## Si dangling bond back-bonded to three C atoms near the SiO2/4H-SiC(1-100) interface, 0.4 Å into the 4H-SiC from interface 2
TASK results
remark: one site in one model; shallow levels aren't counted; a nearby site is lower; a lower state of another sort isn't counted
stable charge with the Fermi level at the VBM of 4H-SiC: 1 e
stable charge with the Fermi level at the CBM of 4H-SiC: -1 e